Calculated properties

With HSEsol, we obtain for a defect pair of a F dopant on an O site and an Y dopant on a Hf site in monoclinic hafnium oxide (space group P2₁/c) (lowest formation energy configuration for each q) (remark: not checked against measurements) a V_rel (q = 0) of 6.5 Å³, a dE_f/dε for biaxial strain in the (001) plane, tension positive, q = 0 of -110 meV/% and a dE_f/dε (uniaxial stress ∥ [100], tensile ε > 0, q = 0) of -45 meV/%. With binary-encounter-Bethe (BEB) theory on G0W0 levels//ωB97X-D3(BJ), we obtain for gaseous MoF2Cl (name: chlorodifluoromolybdenum) (remark: not checked against measurements) a peak value of the total electron ionisation cross-section Q_ion of 10.4 Å² and an energy of the electron-impact ionisation cross-section maximum of 87 eV. Calculations on an O atom (of a hydroxyl; neighbours Zn at 2.05 Å (which has 4 O), Ga at 2.19 Å (5 O), Zn at 2.19 Å (5 O); H at 0.968 Å; 0.97 Å from the defect) at interstitial H (charge -1; as a hydroxyl; nearest metals Zn at 2.5 Å, Zn at 2.6 Å, Ga at 2.7 Å, Zn at 2.7 Å and Ga at 2.7 Å) in amorphous Ga-Zn oxide (Ga:Zn = 1:2) with LAK ΔSCF on r²SCAN geometries (remark: a learned potential made the glass; metals trap two of the electrons, and in HSE06 such forms are almost never as stable as charge +1; includes a lasting rearrangement of the glass; without the cell's charged background, about 0.2 eV higher per unit of positive charge) yield a ΔEB(O 1s) with respect to the pristine-film O average of 1.50 eV. Calculations on the ligand transfer F* + BCl3 → Cl* + BFCl2, which hands Cl to a top Al atom (originally bonded to 2 O and 2 F; already with 1 Cl in place of as many F) on fluorinated α-phase Al₂O₃(0001) with 10.2 F per square nanometre (lateral cell area of 1.37 nm²) with transition-state theory on rev-vdW-DF2//r²SCAN+rVV10 (remark: r2SCAN+rVV10 missed its lab check on barriers; a lower path may exist; the saddle may be that of another motion; the starting surface has a lower form) yield a log10 r (r in s⁻¹ per free site) from the gas phase at 1 Torr, 150 °C of -24.0, a log10 r (r in s⁻¹ per free site) from the gas phase at 1 Torr, 250 °C of -19.3, a log10 r (r in s⁻¹ per free site) from the gas phase at 1 Torr, 350 °C of -16.1, a log10 k_ads→TS (s⁻¹) at 150 °C, adsorbed state as reactant of -15.2, a log10 k_ads→TS (s⁻¹) at 250 °C, adsorbed state as reactant of -9.9 and a log10 k_ads→TS (s⁻¹) at 350 °C, adsorbed state as reactant of -6.4. Calculations on a defect pair of a Mg dopant on a B site and a N-on-B antisite defect in hexagonal boron nitride (at the measured lattice, charge 0, spin 1/2, about C1 symmetry, nucleus: N with 1 N at 1.39 Å and 2 B at 1.45 to 1.47 Å, 1.39 Å from the atom with the most spin) with hybrid DFT (HSE06) yield a ¹⁴N A-tensor eigenvalue of smallest magnitude of -1.48 MHz, a ¹⁴N A-tensor eigenvalue of intermediate magnitude of -1.77 MHz, a ¹⁴N HFC tensor principal value of greatest magnitude of 10.6 MHz and a core spin-polarisation contribution to the ¹⁴N Fermi contact term of -3.07 MHz. Calculations on an interstitial C atom in monoclinic zirconia (net spin moment: 1 μB for charge -1, 0 μB for charge -2, metastable defect configuration for charge -2) with hybrid DFT (HSE06) (remark: one charge is never the lowest (negative U)) yield a (−/2−) double acceptor level above the valence band of 3.69 eV and a (−/2−) double acceptor level below the conduction band of 1.60 eV. With RPBE on rescaled rev-vdW-DF2 geometries, we obtain for subsurface interstitial N beneath the ferromagnetic Ni(111) surface (N coverage 4.2 atoms/nm² (2 per cell), most weakly bound atom at its most stable site 2.15–4.3 Å below the surface, the rest staying adsorbed) (remark: the same calculation in rev-vdW-DF2 missed its lab check on pure metals) an energy with respect to surface-adsorbed N of 0.91 eV. Calculations on a Si atom (bonded to N and 3 C) of intact adsorbed SiMe3(NMe2) on bare Ta(110) surface (areal coverage of 0.81 per square nanometer) with r²SCAN ΔSCF on r²SCAN+rVV10 geometries (remark: its lab check passed, but had no case like this) yield a Si 2p3/2 core-level binding energy relative to EF (calibrated against one experimental peak) of 101.36 eV. With PBEsol (partly with r²SCAN force constants) + T-matrix and Boltzmann transport, we obtain for an As dopant on a Mg site in periclase (magnesium oxide) (1 × 10²⁰ cm⁻³ neutral defects, each with 1 unpaired spin) (remark: the same calculation in r2SCAN missed its lab check; leaves out scattering by the defect's spin or reorientation) a lattice thermal conductivity at 300 K with a boundary scattering length of 20 nm of 15.8 W m⁻¹ K⁻¹, a lattice thermal conductivity at 300 K with a boundary scattering length of 100 nm of 23.0 W m⁻¹ K⁻¹ and a lattice thermal conductivity at 300 K with a boundary scattering length of 1000 nm of 29.2 W m⁻¹ K⁻¹. With DD-PBE0 on r²SCAN geometries, we obtain for an Co atom dissolved interstitially in amorphous Ta₃N₅ (most stable site in each amorphous cell, cell-averaged) (remark: not checked against measurements; a learned potential made the glass) a (2+/+) double donor level above the valence band of 1.50 eV. With harmonic transition-state theory on r²SCAN+rVV10//rev-vdW-DF2, we obtain for the reaction acac* → CH3CCHC(CH3)O* + O* on Al/Cu-terminated θ-CuAl2(101) (acac: acetylacetonate) (remark: the same calculation in rev-vdW-DF2 missed its lab check on barriers) a log10 of the forward rate constant in s⁻¹ at 200 °C of 7.2, a log10 of the forward rate constant in s⁻¹ at 300 °C of 7.9 and a log10 of the forward rate constant in s⁻¹ at 400 °C of 8.4. Calculations on adsorbed CH₂C(C)CH₂ on Al-terminated NiAl(100) with rev-vdW-DF2 (remark: this method missed its lab check) yield a formation energy relative to CH₄(g) and H₂(g) of 3.04 eV. Calculations on reacted EtSH (split into C2H5S (on La) and H (on O)) on clean hexagonal La₂O₃(0001) (areal coverage of 0.83 per square nanometer) with r²SCAN on r²SCAN+rVV10 geometries (remark: other products may be lower) yield an E_vac(with adsorbate) − E_vac(without adsorbate) of -0.07 eV. With DFT-PBEsol, we obtain for a kink in the A step (close-packed, with a square microfacet) on the (111) surface of Ir (space group Fm-3m) (unreconstructed, from the vicinal (659) surface with kinks 9.5 Å apart and terraces 8.9 Å wide) (remark: the same calculation in r2SCAN+rVV10 missed its lab check; not converged with the slab's thickness or the k-mesh) a kink formation energy Ek of 291 meV, a mean thermal kink spacing x0 (independent-kink estimate, 25 °C) of 11000 nm, a mean thermal kink spacing x0 (independent-kink estimate, 200 °C) of 170 nm and a mean thermal kink spacing x0 (independent-kink estimate, 400 °C) of 21 nm. Calculations on gaseous Hf(OSiH2OSiH2OSiH2CH3)(CH3O)(MeCp)2 with ωB97X-D3(BJ) yield a permanent dipole moment of 2.87 D. With G0W0@ωB97X-D3(BJ)//ωB97X-D3(BJ), we obtain for gaseous Cu(dmae)2 (name: bis(2-dimethylaminoethoxo)copper) (remark: not checked against measurements) a binding energy of occupied level 31, counted from the highest, with levels of like energy grouped of 14.3 eV, a binding energy of occupied level 32, counted from the highest, with levels of like energy grouped of 14.4 eV, a binding energy of occupied level 33, counted from the highest, with levels of like energy grouped of 14.7 eV, a binding energy of occupied level 34, counted from the highest, with levels of like energy grouped of 14.9 eV, a binding energy of occupied level 35, counted from the highest, with levels of like energy grouped of 14.9 eV and a binding energy of occupied level 36, counted from the highest, with levels of like energy grouped of 15.8 eV. With hybrid DFT (HSE06), we obtain for a defect pair of a N dopant on an O site and a Sn dopant on an In site in bixbyite indium oxide (charge +1, spin 1/2, on the In site with 6 O at a mean 2.18 Å, about C1 symmetry, nucleus: In with 5 O at 2.16 to 2.23 Å and 1 N at 2.17 Å, 2.17 Å from the atom with the most spin) an e²Qq/h of ¹¹⁵In of -148 MHz, an EFG asymmetry parameter η of 0.75, an atomic spin population (Voronoi partitioning) of -0.006 electrons, a PAW-sphere s spin population of the atom of -0.006 electrons, a p-projected spin magnetization within the atom's PAW sphere of -0.006 electrons and a Nd↑ − Nd↓ in the atom's PAW sphere of 0.001 electrons. Calculations on the reaction Ru(Me-amd)2(CO)2* → Ru(Me-amd)(CO)2* + Me-amd* on Ru(0001) precovered with 12.6 Si per nm² (1.59 nm² cell, Me-amd: N,N'-dimethylacetamidinate) with harmonic transition-state theory on RPBE//rev-vdW-DF2 (remark: the surface itself rearranges; an adsorbed state may be short-lived; the layer has a lower arrangement that the search missed; the search may have missed a lower arrangement of the layer; the path may rise further; only an estimate, as no saddle converged; may be too fast, as any rise to the separated fragments isn't counted; the reactant is unbound in this method, so this means little) yield a log10 of the forward rate constant in s⁻¹ at 200 °C of 12.4, a log10 of the forward rate constant in s⁻¹ at 300 °C of 12.4 and a log10 of the forward rate constant in s⁻¹ at 400 °C of 12.4. With PBE0-D3(BJ)//ωB97X-D3(BJ), we obtain for the gas-phase ion-pair formation e⁻ + TiF2(NMe2)2 → TiF2(NMe2)⁻ + NMe2⁺ (rearranged) + e⁻ (remark: not checked against measurements; a ground state's spin is unsure) a 0 K thermochemical threshold energy of 8.42 eV. Calculations on a Ga atom (bonded to 6 O; 3.47 Å from the defect) at an O vacancy with one H 2.9 Å away (charge -1; as H on metal; the missing O was bonded to 3 Ga; the metals nearest to the vacant site are Ga at 1.3 Å, Ga at 1.6 Å, Ga at 2.6 Å, Ga at 3.5 Å and Ga at 3.5 Å) in glassy Ga₂O₃ with HSE06 on r²SCAN geometries (remark: such values missed their lab check; a learned potential made the glass; metals trap two of the electrons) yield a gallium-71 quadrupolar coupling C_Q of -7.8 MHz. Calculations on an orthorhombic (Pca2_1) Hf₀.₅Zr₀.₅O₂(001) ferroelectric capacitor with O-terminated RuO₂(100) electrodes at zero bias (8 cation planes thick, ordered alloy, rutile RuO2 strained to fit the film, abrupt single-domain model, polarization counted from cubic fluorite, with 1/2 O added for each outermost cation at its top interface) with r²SCAN+rVV10 (remark: not checked against measurements) yield a ΔE (Pup state minus P_down state) of -0.67 J/m² and a top-contact voltage for zero energy difference between opposite polarizations, to linear order of 0.79 V. Calculations on an O atom (neighbours Ga at 1.80 Å (which has 4 O), Ga at 1.85 Å (4 O), In at 2.24 Å (6 O); 1.92 Å from the defect) at an O vacancy (charge +2; the missing O was bonded to 3 Ga; nearest metals Ga at 2.2 Å, Ga at 2.5 Å, Ga at 2.6 Å, Ga at 2.8 Å and Ga at 3.1 Å) in amorphous indium-gallium oxide (2:1 In:Ga) with r²SCAN with half a core hole (remark: such values missed their lab check; a learned potential made the glass; the structure isn't a minimum in HSE06) yield an O K-edge absorption onset shift relative to the same atom without the defect of 1.11 eV and a change in oxygen K-edge X-ray absorption centroid energy from that of the same atom without the defect of 0.31 eV. With r²SCAN+rVV10//rev-vdW-DF2, we obtain for the H-elimination step cyclo[CH₂CH₂CH₂CH₂CH]* → cyclo[CH₂CH₂CH₂CHCH]* + H* on an Rh(100) slab (remark: not checked against measurements) a ΔE of reaction with adsorbates at infinite separation of -0.67 eV. With hybrid DFT (HSE06), we obtain for a Gd dopant on an Al site in B3 aluminum phosphide (remark: a charge may not be stable) a zero-phonon line (ZPL) for electron capture at q = +1 of 2.05 eV, a dFC (electron capture, initial charge state +1) of 0.47 eV, a mean phonon energy of the q → q − 1 electron-capture transition with q = +1 of 30 meV, a classical CC-diagram barrier to nonradiative electron trapping by a defect of charge +1 of 1.34 eV, a PL peak position for radiative electron capture by the +1 charge state of 1.58 eV and a full width at half maximum of the emission band at 300 K for electron capture at charge +1 of 0.39 eV.